Simulation summary

Formula & Case & Method & Remark & Change in the anion's energy on relaxing from the neutral's geometry [eV] \\
\hline
gaseous TeO3 & name: tellurium trioxide & ωB97M-V//ωB97X-D3(BJ) & - & -1.37 \\
gaseous TiCpF & name: (cyclopentadienyl)fluorotitanium & ωB97M-V//ωB97X-D3(BJ) & a ground state's spin is unsure & -0.02 \\
gaseous WH2F3 & name: trifluorodihydridotungsten & ωB97M-V//ωB97X-D3(BJ) & a ground state's spin is unsure; spin-contaminated & -1.30 \\
gaseous NiCl2(thf) & name: dichloro(tetrahydrofuran)nickel & ωB97M-V//ωB97X-D3(BJ) & - & -0.25 \\
gaseous WCl5(NEtMe) & name: pentachloro(ethylmethylamido)tungsten & ωB97M-V//ωB97X-D3(BJ) & - & -0.22 \\
gaseous NMe2 & name: dimethylaminyl radical & ωB97M-V//ωB97X-D3(BJ) & - & -0.12 \\
gaseous W(CO)2(PH3) & name: dicarbonyl(phosphine)tungsten & ωB97M-V//ωB97X-D3(BJ) & - & -0.05 \\
gaseous MoO2Br & name: bromodioxomolybdenum & ωB97M-V//ωB97X-D3(BJ) & a ground state's spin is unsure; spin-contaminated & -0.37 \\
gaseous Zr(NMe2) & name: (dimethylamido)zirconium & ωB97M-V//ωB97X-D3(BJ) & a ground state's spin is unsure; an electronic state is unsure & -0.10 \\
gaseous Rh(OH) & name: hydroxorhodium & ωB97M-V//ωB97X-D3(BJ) & a ground state's spin is unsure; spin-contaminated; not a one-electron transition, so may not be a spectrum's first strong band & -0.06 \\
gaseous CoF3 & name: cobalt trifluoride & ωB97M-V//ωB97X-D3(BJ) & - & -0.48 \\
gaseous SbFBr & name: bromofluoroantimony & ωB97M-V//ωB97X-D3(BJ) & a ground state's spin is unsure & -0.18 \\
gaseous Nb(SH) & name: (sulfanyl)niobium & ωB97M-V//ωB97X-D3(BJ) & a ground state's spin is unsure & -0.02 \\
gaseous Zr(MeCp)(OMe) & name: methoxo(methylcyclopentadienyl)zirconium & ωB97M-V//ωB97X-D3(BJ) & a ground state's spin is unsure & -0.30 \\
gaseous PtI2 & name: platinum diiodide & ωB97M-V//ωB97X-D3(BJ) & - & -0.15 \\
gaseous CoCl2(py) & name: dichloro(pyridine)cobalt & ωB97M-V//ωB97X-D3(BJ) & - & -0.09 \\
gaseous CuCl(OH) & name: chloro(hydroxo)copper & ωB97M-V//ωB97X-D3(BJ) & - & -0.09 \\
gaseous IrCl(OH) & name: chloro(hydroxo)iridium & ωB97M-V//ωB97X-D3(BJ) & - & -0.14 \\
gaseous NbO(NH2) & name: amidooxoniobium & ωB97M-V//ωB97X-D3(BJ) & a ground state's spin is unsure; spin-contaminated & -0.10 \\
gaseous MnBr(CO)5 & name: bromopentacarbonylmanganese & ωB97M-V//ωB97X-D3(BJ) & - & -0.88 \\
gaseous Zr(OH)2 & name: dihydroxozirconium & ωB97M-V//ωB97X-D3(BJ) & a ground state's spin is unsure & -0.07 \\
gaseous TaHCl2 & name: dichlorohydridotantalum & ωB97M-V//ωB97X-D3(BJ) & a ground state's spin is unsure & -0.15 \\
gaseous Zn(OMe) & name: methoxozinc & ωB97M-V//ωB97X-D3(BJ) & - & -0.14 \\
gaseous MnH(CO)3 & name: tricarbonylhydridomanganese & ωB97M-V//ωB97X-D3(BJ) & a ground state's spin is unsure; spin-contaminated & -0.33 \\
gaseous TiHF & name: fluorohydridotitanium & ωB97M-V//ωB97X-D3(BJ) & a ground state's spin is unsure; spin-contaminated & -0.01 \\
gaseous CClBr3 & name: tribromochloromethane & ωB97M-V//ωB97X-D3(BJ) & - & -0.99 \\
gaseous SbFCl & name: chlorofluoroantimony & ωB97M-V//ωB97X-D3(BJ) & a ground state's spin is unsure & -0.18 \\
gaseous CoF4 & name: cobalt tetrafluoride & ωB97M-V//ωB97X-D3(BJ) & - & -0.41 \\
gaseous Rh(PF3)2 & name: bis(trifluorophosphine)rhodium & ωB97M-V//ωB97X-D3(BJ) & - & -0.71 \\
gaseous MoF4(OH) & name: tetrafluoro(hydroxo)molybdenum & ωB97M-V//ωB97X-D3(BJ) & - & -0.65 \\
gaseous Ir(dmae) & name: (2-dimethylaminoethoxo)iridium & ωB97M-V//ωB97X-D3(BJ) & a ground state's spin is unsure & -0.46 \\
gaseous ZrClI & name: chloroiodozirconium & ωB97M-V//ωB97X-D3(BJ) & a ground state's spin is unsure & -0.16 \\